Calculated properties

compound  space group  method  theoretical band gap with SOC [eV]
Ga2Ir2Sr  #129  r²SCAN  0.00